unsupported 5-cation-layer HfO2 (111) slab cleaved from the cubic Fm-3m phase, at -1.5% biaxial strain, bare, held to its symmetry | LDA on r2SCAN+rVV10 geometries (remark: not checked against measurements; keeps its phase only while its symmetry is held) | surface energy (mean of both faces, relative to the equally strained crystal): 1.2 J/m² | energy relative to the bulk monoclinic (P21/c) phase without strain: 475.2 meV per cation | magnitude of the difference between its faces' vacuum levels: 0.00 eV